{"formula": "CF3* → CF2* + F* on Ru(0001)", "xc": "harmonic transition-state theory on RPBE//rev-vdW-DF2", "200 °C forward rate constant, log10(k/s⁻¹)": 11.3, "300 °C forward rate constant, log10(k/s⁻¹)": 11.6, "400 °C forward rate constant, log10(k/s⁻¹)": 11.8, "log10 of the reverse rate coefficient in s⁻¹ per surface site at 300 °C, for unit coverages of the reacting species": 7.7}
{"formula": "decomposition of adsorbed Mo(CO)5 to adsorbed Mo(CO)4 and adsorbed CO on the Mo(321) surface", "xc": "harmonic transition-state theory on RPBE//rev-vdW-DF2", "remark": "the barrier may be too low, as DFT didn't follow the whole path", "200 °C forward rate constant, log10(k/s⁻¹)": 13.0, "300 °C forward rate constant, log10(k/s⁻¹)": 13.1, "400 °C forward rate constant, log10(k/s⁻¹)": 13.1, "log10 of the reverse rate coefficient in s⁻¹ per surface site at 300 °C, for unit coverages of the reacting species": 3.6}